crystal	space group	case	theory	result
ordered Cd0.25Zn0.75S0.75Te0.25	Pmm2	-	PBE+D3(BJ)	average volume per atom 23 Å^3/atom
Si2CGe	Pmn21	In substituting for Si (3-fold site), 6.25% In	RPBE	density of states within about 0.4 eV of the Fermi energy 0.085 states/eV per atom
YLuV2O8	I-4	-	PBE	average volume per atom 12 Å^3/atom
NRuTa	P4/nmm	-	PBE	C33 416.6 GPa; C44 132.7 GPa; Poisson's ratio (Voigt–Reuss–Hill average) 0.276; aggregate compressional wave velocity VP 6.077 km/s; polycrystalline shear wave velocity 3.378 km/s; θD^el 487.1 K